DFT results

We ran r2SCAN meta-GGA on CuCs5O2Te in #123 and found that its m_e* is 0.57 mₑ. When Rh2AlAu3S6 in #12 is calculated with r2SCAN meta-GGA, the m_e* is 0.55 mₑ. We ran DFT-LDA on SnGe2Si3N8 in R-3m and found that its m_e* is 0.30 mₑ. When SnPb2CaTe4 in #10 is calculated with DFT-LDA (remark: doubtful), the m_e* is 0.12 mₑ. When PdBaS2O6 in #15 is calculated with AM05 (remark: doubtful), the m_e* is 3.07 mₑ. We ran MS-B86bl on Al4InNAs4 in #44 and found that its m_e* is 0.10 mₑ. We ran DFT-LDA on NbSbO5 in #85 and found that its m_e* is 0.54 mₑ. When Al4In2AsP3Sb2 in #5 is calculated with optB88-vdW, the m_e* is 0.10 mₑ. We ran MS-B86bl on CaCd2ZnTe4 in I-4 and found that its m_e* is 0.14 mₑ. When Rb3AgI2 in Immm is calculated with LAK (remark: doubtful), the m_e* is 0.80 mₑ. We ran r2SCAN meta-GGA on AlIn2Sc2N5 in #160 and found that its m_e* is 0.64 mₑ. We ran mBEEF on AgLaSeTe in #166 and found that its m_e* is 0.67 mₑ. We ran DFT (PBEsol) on AlAgSSe in #24 and found that its m_e* is 0.17 mₑ. We ran r2SCAN meta-GGA on In2H2O2SeS in Pm and found that its m_e* is 0.23 mₑ. When Cd3PbS2Te2 in #156 is calculated with r2SCAN meta-GGA, the m_e* is 0.22 mₑ. When CdSnO3 in P21/m is calculated with r²SCAN+D3(BJ), the m_e* is 0.23 mₑ. We ran mTASK on Cu2In2SeSTe2 in C2 and found that its m_e* is 0.09 mₑ. When ZrTeHCl in R3m is calculated with rVV10, the m_e* is 0.92 mₑ. When SiBiSe3 in #148 is calculated with HSE06+D3(BJ), the m_e* is 0.17 mₑ. We ran PBEsol+D4 on Li2AuPSe4 in #121 (remark: doubtful) and found that its m_e* is 0.24 mₑ. We ran DFT (PBEsol) on Sc2O2S in Immm and found that its m_e* is 0.66 mₑ. We ran DFT-LDA on GaAuZr in #216 and found that its m_e* is 0.37 mₑ. We ran DFT (PBEsol) on La2SSe2 in #71 and found that its m_e* is 0.65 mₑ. When MgGaAlSe2Te2 in P1 is calculated with DFT-LDA, the m_e* is 0.17 mₑ.